Computed values

Ti3MoC4 (C2/m, monoclinic); r2SCAN meta-GGA; shortest distance between two atoms 2.144 Å
FeIr7 (I4/mmm, tetragonal), Pt incorporated on the Fe sublattice, 1-in-4 replacement; HSE06 hybrid DFT (remark: doubtful); net spin moment of the cell 5.183 μB
(110) AlAs surface, film thickness 8.0 Å; TPSS; surface energy 0.73 J/m²
(001) TiTaSb surface (I4/mmm, tetragonal), film thickness 7.1 Å; vdW-DF-cx; density of states within about 0.2 eV of the Fermi level 0.727 states/eV per atom